Computed values

transition-state theory on HSE06-D3(BJ)//r²SCAN+rVV10 run on AlN(0001), with NH2 on three in four of the top Al atoms and NH3 on the rest, reaction N-H* + Hf(OiPr)4 → N-Hf(OiPr)3* + iPrOH (Hf(OiPr)4 = tetraisopropoxohafnium), 1.00 nm² cell, gas at 10 Pa (remark: r2SCAN+rVV10 missed its lab check on sticking probabilities; a lower path may exist; crowded by its periodic images; the polar slab has an unscreened field) finished: Arrhenius activation energy at 250 °C, relative to the adsorbed state = 0.91 eV, log10 of the forward rate constant from the adsorbed state (s⁻¹) at 250 °C = 2.5, common logarithm of the rate coefficient for the reverse process (per second) at 250 °C = -0.2, log10 γ (γ = reaction probability per collision) at 250 °C = -5.5
transition-state theory on HSE06-D3(BJ)//r²SCAN+rVV10 run on amorphous TiO₂ with 4.1 OH/nm², reaction O-H* + Ru(tmm)(CO)3 → O-Ru(CO)3(tmm·H)* (Ru(tmm)(CO)3 = tricarbonyl(trimethylenemethane)ruthenium) at a full inhibitor layer of acetylacetone (enol) (bound by Hacac + OH* → C5H7O2* + H2O; 2.0 per nm²), lateral cell area 1.46 nm², under 10 Pa of gas (remark: not checked against measurements; from a constrained structure, not a true saddle; one patch of a glass that a learned potential made; with estimated vibrations) finished: Arrhenius activation energy at 250 °C, relative to the adsorbed state = 1.49 eV, log10 of the forward rate constant from the adsorbed state (s⁻¹) at 250 °C = -1.6, common logarithm of the rate coefficient for the reverse process (per second) at 250 °C = 5.0, log10 of the site-normalised forward rate (s⁻¹) at 250 °C, reverse step neglected = -7.1
transition-state theory on r²SCAN+rVV10 run on bare molybdenum(110), reaction Mo(NtBu)2(NMe2)2 → Mo(NtBu)(NMe2)2* + NtBu* (Mo(NtBu)2(NMe2)2 = bis(tert-butylimido)bis(dimethylamido)molybdenum) at a full inhibitor layer of acetic acid (bound by AcOH → C2H3O* + O* + ½ H2; 3.9 per nm²), lateral cell area 1.54 nm², under 10 Pa of gas (remark: not checked against measurements; an unconfirmed saddle; the inhibitors move aside, over an unknown barrier; with estimated vibrations) finished: Arrhenius activation energy at 250 °C, relative to the adsorbed state = 1.36 eV, log₁₀ of the Arrhenius prefactor for the surface reaction starting from the adsorbed state, in s⁻¹, at 250 °C = 9.5, log10 of the forward rate constant from the adsorbed state (s⁻¹) at 250 °C = -3.6, common logarithm of the rate coefficient for the reverse process (per second) at 250 °C = -0.6, log10 of the site-normalised forward rate (s⁻¹) at 250 °C, reverse step neglected = -10.5
transition-state theory on HSE06-D3(BJ)//r²SCAN+rVV10 run on amorphous SiO₂ with 4.1 OH/nm², reaction O-H* + Ru(tmm)(CO)3 → O-Ru(CO)3(tmm·H)* (Ru(tmm)(CO)3 = tricarbonyl(trimethylenemethane)ruthenium) at a full inhibitor layer of 2,2,6,6-tetramethyl-3,5-heptanedione (enol) (bound by Hthd + OH* → C11H19O2* + H2O; 1.4 per nm²), less one molecule per cell,, lateral cell area 1.45 nm², under 10 Pa of gas (remark: not checked against measurements; one patch of a glass that a learned potential made; the slab has a lower form; with estimated vibrations) finished: Arrhenius activation energy at 250 °C, relative to the adsorbed state = 1.04 eV, log10 of the forward rate constant from the adsorbed state (s⁻¹) at 250 °C = 2.1, common logarithm of the rate coefficient for the reverse process (per second) at 250 °C = 2.7, log10 of the site-normalised forward rate (s⁻¹) at 250 °C, reverse step neglected = -4.2
transition-state theory on r²SCAN+rVV10 run on amorphous Si₃N₄ film surface with NH₂ and NH site densities of 4.3 and 4.3 nm⁻², respectively, reaction [C5HF6O2]* + RuO4 → [C5HF6O2]O2RuO2* at a full inhibitor layer of hexafluoroacetylacetone (enol) (bound by Hhfac + NH2* → C5HO2F6* + NH3; 1.7 per nm²), less one molecule per cell,, lateral cell area 1.16 nm², under 10 Pa of gas (remark: not checked against measurements; its edge-sharing tetrahedra may be unusually reactive; one patch of a glass that a learned potential made; the slab has a lower form; with estimated vibrations) finished: Arrhenius activation energy at 250 °C, relative to the adsorbed state = 0.68 eV, log₁₀ of the Arrhenius prefactor for the surface reaction starting from the adsorbed state, in s⁻¹, at 250 °C = 11.9, log10 of the forward rate constant from the adsorbed state (s⁻¹) at 250 °C = 5.3, common logarithm of the rate coefficient for the reverse process (per second) at 250 °C = -0.9, log10 of the site-normalised forward rate (s⁻¹) at 250 °C, reverse step neglected = 0.7
transition-state theory on HSE06-D3(BJ)//r²SCAN+rVV10 run on Cu₂O(100) with 5.6 bridging OH/nm² (model of native copper oxide), reaction O-H* + Ru(tmm)(CO)3 → O-Ru(CO)3(tmm·H)* (Ru(tmm)(CO)3 = tricarbonyl(trimethylenemethane)ruthenium) at a full inhibitor layer of (dimethylamino)trimethylsilane (bound by SiMe3(NMe2) + H* → SiC3H9* + C2H7N; 2.8 per nm²), lateral cell area 1.43 nm², under 10 Pa of gas (remark: not checked against measurements; from a constrained structure, not a true saddle; with estimated vibrations) finished: Arrhenius activation energy at 250 °C, relative to the adsorbed state = 4.15 eV, log10 of the forward rate constant from the adsorbed state (s⁻¹) at 250 °C = -27.1, log10 γ (γ = reaction probability per collision) at 250 °C = -42.1
transition-state theory on rev-vdW-DF2//r²SCAN+rVV10 run on bare TiN(100) slab, reaction MoO2Cl2 → MoO2Cl* + Cl* at a full inhibitor layer of trimethoxy(phenyl)silane (bound by SiPh(OMe)3 → SiC8H11O2* + CH3O*; 1.1 per nm²), less one molecule per cell,, lateral cell area 1.78 nm², under 10 Pa of gas (remark: not checked against measurements; with estimated vibrations) finished: Arrhenius activation energy at 400 °C, relative to the adsorbed state = 0.72 eV, log10 of the forward rate constant from the adsorbed state (s⁻¹) at 400 °C = 7.8, common logarithm of the rate coefficient for the reverse process (per second) at 400 °C = 9.6, log10 of the site-normalised forward rate (s⁻¹) at 400 °C, reverse step neglected = 4.2
transition-state theory on rev-vdW-DF2//r²SCAN+rVV10 run on amorphous Al₂O₃ with 7.2 OH/nm², reaction [C2H5O]* + MoOCl4 → Cl* + [C2H5O]MoOCl3 at a full inhibitor layer of ethanol (bound by EtOH + OH* → C2H5O* + H2O; 5.4 per nm²), lateral cell area 1.11 nm², under 10 Pa of gas (remark: not checked against measurements; from a constrained structure, not a true saddle; one patch of a glass that a learned potential made; the slab has a lower form; with estimated vibrations) finished: Arrhenius activation energy at 400 °C, relative to the adsorbed state = 0.43 eV, log10 of the forward rate constant from the adsorbed state (s⁻¹) at 400 °C = 9.6, common logarithm of the rate coefficient for the reverse process (per second) at 400 °C = 7.9, log10 γ (γ = reaction probability per collision) at 400 °C = -4.4
transition-state theory on HSE06-D3(BJ)//r²SCAN+rVV10 run on amorphous HfO₂ with 6.7 OH/nm², reaction O-H* + BuCHCH2 → O-(BuCHCH2·H)* (BuCHCH2 = 1-hexene), lateral cell area 1.19 nm², under 10 Pa of gas (remark: r2SCAN+rVV10 missed its lab check on sticking probabilities; one patch of a glass that a learned potential made) finished: Arrhenius activation energy at 250 °C, relative to the adsorbed state = 1.87 eV, log10 of the forward rate constant from the adsorbed state (s⁻¹) at 250 °C = -7.8, log10 of the site-normalised forward rate (s⁻¹) at 250 °C, reverse step neglected = -11.4
transition-state theory on rev-vdW-DF2//r²SCAN+rVV10 run on 4H-SiC(0001) slab with every top-layer silicon atom terminated by one OH group, reaction O-H* + HfCl4 → O-HfCl3* + HCl, lateral cell area 0.98 nm², under 10 Pa of gas (remark: this method missed its lab check on sticking probabilities; an unconfirmed saddle; on the hexagonally stacked one of this polytype's two terraces; with estimated vibrations) finished: Arrhenius activation energy at 250 °C, relative to the adsorbed state = 0.31 eV, log10 of the forward rate constant from the adsorbed state (s⁻¹) at 250 °C = 10.9, common logarithm of the rate coefficient for the reverse process (per second) at 250 °C = 5.4, log10 γ (γ = reaction probability per collision) at 250 °C = -0.1
transition-state theory on r²SCAN+rVV10 run on bare Cu(111), reaction HfCp(NMe2)3 → C11H22HfN3* + H* (by C-H scission; HfCp(NMe2)3 = (cyclopentadienyl)tris(dimethylamido)hafnium) at a full inhibitor layer of hexafluoroacetylacetone (enol) (bound by Hhfac → C5HO2F6* + ½ H2; 2.7 per nm²), less one molecule per cell,, 1.48 nm² cell, gas at 10 Pa (remark: not checked against measurements; an unconfirmed saddle; the inhibitors move aside, over an unknown barrier; with estimated vibrations) finished: Arrhenius activation energy at 250 °C, relative to the adsorbed state = 0.43 eV, log₁₀ of the Arrhenius prefactor for the surface reaction starting from the adsorbed state, in s⁻¹, at 250 °C = 12.7, log10 of the forward rate constant from the adsorbed state (s⁻¹) at 250 °C = 8.6, log10 γ (γ = reaction probability per collision) at 250 °C = -0.1
transition-state theory on optB88-vdW//r²SCAN+rVV10 run on bare Si0.5Ge0.5(100), with buckled dimers (p(2×2)), reaction PH3 → PH2* + H*, 1.22 nm² cell, gas at 10 Pa (remark: r2SCAN+rVV10 missed its lab check on sticking probabilities; a lower path may exist; one random arrangement of the alloy) finished: Arrhenius activation energy at 250 °C, relative to the adsorbed state = 0.44 eV, log10 of the forward rate constant from the adsorbed state (s⁻¹) at 250 °C = 8.2, common logarithm of the rate coefficient for the reverse process (per second) at 250 °C = 4.6, log10 of the site-normalised forward rate (s⁻¹) at 250 °C, reverse step neglected = 4.6
transition-state theory on ωB97M-V//r²SCAN+rVV10 run on amorphous Ta₂O₅ with 4.7 OH/nm², reaction O-H* + HfCpCl3 → O-Hf(C5H5)Cl2* + HCl (HfCpCl3 = trichloro(cyclopentadienyl)hafnium), lateral cell area 1.27 nm², under 10 Pa of gas (remark: r2SCAN+rVV10 missed its lab check on sticking probabilities; includes a surface proton's move; one patch of a glass that a learned potential made; other bonds change too; the slab has a lower form; with estimated vibrations) finished: Arrhenius activation energy at 250 °C, relative to the adsorbed state = 0.90 eV, log10 of the forward rate constant from the adsorbed state (s⁻¹) at 250 °C = 3.9
transition-state theory on ωB97M-V//r²SCAN+rVV10 run on Si(100)-(2×1):Cl with one Cl per dimer atom, reaction Cl* + SiH3Cl → H* + SiH2Cl2, lateral cell area 1.18 nm², under 10 Pa of gas (remark: r2SCAN+rVV10 missed its lab check on sticking probabilities) finished: Arrhenius activation energy at 250 °C, relative to the adsorbed state = 1.52 eV, log10 of the forward rate constant from the adsorbed state (s⁻¹) at 250 °C = -3.5, common logarithm of the rate coefficient for the reverse process (per second) at 250 °C = -4.6, log10 γ (γ = reaction probability per collision) at 250 °C = -17.1
transition-state theory on optB88-vdW//r²SCAN+rVV10 run on bare Ru(0001), reaction Hf(OiPr)4 → C12H27HfO4* + H* (by C-H scission; Hf(OiPr)4 = tetraisopropoxohafnium) at a full inhibitor layer of aniline (bound by aniline → C6H6N* + ½ H2; 1.9 per nm²), 1.57 nm² cell, gas at 10 Pa (remark: not checked against measurements; an unconfirmed saddle; with estimated vibrations) finished: Arrhenius activation energy at 250 °C, relative to the adsorbed state = 1.04 eV, log10 of the forward rate constant from the adsorbed state (s⁻¹) at 250 °C = 3.1, common logarithm of the rate coefficient for the reverse process (per second) at 250 °C = 8.5, log10 γ (γ = reaction probability per collision) at 250 °C = 0.0
transition-state theory on optB88-vdW//r²SCAN+rVV10 run on bare tungsten(110), reaction [C2H3O2]* + HfCpCl3 → Cl* + [C2H3O2]Hf(C5H5)Cl2* (HfCpCl3 = trichloro(cyclopentadienyl)hafnium) at a full inhibitor layer of acetic acid (bound by AcOH → C2H3O2* + ½ H2; 7.4 per nm²), less one molecule per cell,, lateral cell area 1.48 nm², under 10 Pa of gas (remark: not checked against measurements; an unconfirmed saddle; with estimated vibrations) finished: Arrhenius activation energy at 250 °C, relative to the adsorbed state = 2.36 eV, log10 of the forward rate constant from the adsorbed state (s⁻¹) at 250 °C = -10.5, log10 of the site-normalised forward rate (s⁻¹) at 250 °C, reverse step neglected = -20.1
transition-state theory on r²SCAN+rVV10 run on bare iridium(111), reaction MoOCl4 → MoOCl3* + Cl*, lateral cell area 1.02 nm², under 10 Pa of gas (remark: this method missed its lab check on sticking probabilities; a lower, reacted state exists; other bonds change too; the adsorbed molecule has a nearly broken bond) finished: Arrhenius activation energy at 250 °C, relative to the adsorbed state = 0.17 eV, log₁₀ of the Arrhenius prefactor for the surface reaction starting from the adsorbed state, in s⁻¹, at 250 °C = 12.9, log10 of the forward rate constant from the adsorbed state (s⁻¹) at 250 °C = 11.2, log10 of the site-normalised forward rate (s⁻¹) at 250 °C, reverse step neglected = 4.2
transition-state theory on rev-vdW-DF2//r²SCAN+rVV10 run on bare C54-phase TiSi₂(001), reaction AcOH → OAc* + H* (by O-H scission, with further changes of bonds; AcOH = acetic acid), lateral cell area 1.57 nm², under 10 Pa of gas (remark: this method missed its lab check on sticking probabilities; includes a rearrangement of the surface; its electronic state is in doubt; other bonds change too; the slab has a lower form) finished: Arrhenius activation energy at 250 °C, relative to the adsorbed state = 0.65 eV, log10 of the forward rate constant from the adsorbed state (s⁻¹) at 250 °C = 6.8
transition-state theory on HSE06-D3(BJ)//r²SCAN+rVV10 run on hydroxylated m-ZrO₂(-111) surface (4.5 bridging OH/nm²), reaction [C2H3O2]* + Ru(tmm)(CO)3 → [C2H3O2]Ru(tmm)(CO)2* + CO (Ru(tmm)(CO)3 = tricarbonyl(trimethylenemethane)ruthenium) at a full inhibitor layer of acetic acid (bound by AcOH + OH* → C2H3O2* + H2O; 4.5 per nm²), lateral cell area 1.33 nm², under 10 Pa of gas (remark: not checked against measurements; with estimated vibrations) finished: Arrhenius activation energy at 250 °C, relative to the adsorbed state = 2.18 eV, log10 of the forward rate constant from the adsorbed state (s⁻¹) at 250 °C = -7.9, common logarithm of the rate coefficient for the reverse process (per second) at 250 °C = 9.2, E_a,des of the gaseous product at 250 °C (Arrhenius) = 0.37 eV, log10(k_des/s⁻¹) of the gaseous product at 250 °C = 10.7, log10 γ (γ = reaction probability per collision) at 250 °C = -18.8
transition-state theory on rev-vdW-DF2//r²SCAN+rVV10 run on bare Co(0001), reaction [C4H9S]* + HfCl4 → Cl* + [C4H9S]HfCl3 at a full inhibitor layer of butanethiol (bound by BuSH → C4H9S* + ½ H2; 6.1 per nm²), 1.47 nm² cell, gas at 10 Pa (remark: not checked against measurements; a higher saddle may lie on the way; an inhibitor lifts off the surface, over an unknown barrier; an unconfirmed saddle; with estimated vibrations) finished: Arrhenius activation energy at 250 °C, relative to the adsorbed state = 2.03 eV, log10 of the forward rate constant from the adsorbed state (s⁻¹) at 250 °C = -7.4, common logarithm of the rate coefficient for the reverse process (per second) at 250 °C = 0.8, log10 γ (γ = reaction probability per collision) at 250 °C = -22.6